First-principles data

Formula; Space group; System; Theory; Remark; Result
tetragonal Zn3Pd2Sc; P4mm; -; DFT-HSE06; -; density of states N(E) averaged over approximately EF ± 0.2 eV 0.297 states/eV per atom
monoclinic Al2ZnSeS3; Cm; -; DFT-r2SCAN; -; formation energy per atom -1.15 eV/atom
rhombohedral Pt2CoTi3Ge3; R32; -; r2SCAN+rVV10; doubtful: a missing or small moment may come from starting with too little spin, or none; formation energy referenced to the P-6m2 phases of TiPtGe and TiCoGe -2.759 meV/atom
monoclinic RuSr4N4; C2/c; -; r2SCAN+SOC; doubtful: it includes the strain energy of another functional's geometry; formation energy per atom -0.57 eV/atom
rhombohedral IrMn3Sc2; R-3m; -; DFT-r2SCAN; doubtful: it relaxed to a cell whose proportions differ from the given one's by over 8%; "density of states N(E) averaged over approximately EF ± 0.2 eV 1.231 states/eV per atom; electron spin polarization in an energy window around EF -43.74 %; shear modulus (VRH average) 53.59 GPa; Young's modulus E in the Hill approximation 132.2 GPa; elastic constant C11 149.7 GPa; elastic constant C12 54.26 GPa"
triclinic Ge3Se4O2; P1; -; DFT-r2SCAN; -; "min. optical phonon freq. at Γ (imag. as negative) 45.92 cm^-1; one-third of the trace of the high-frequency dielectric tensor 6.382; static refractive index n(0) averaged over directions 2.526"
Ba2SrCl6; P-62m; -; r2SCAN+D3(BJ)-ATM; -; "min. optical phonon freq. at Γ (imag. as negative) 57.23 cm^-1; one-third of the trace of the high-frequency dielectric tensor 3.125; static refractive index n(0) averaged over directions 1.768; linear birefringence (e-ray index minus o-ray index) -0.028"
GaAl4P5; I-4; -0.5% biaxial strain in the (110) plane; DFT-r2SCAN; without LO-TO splitting; highest-frequency Γ mode without LO–TO splitting 446 cm^-1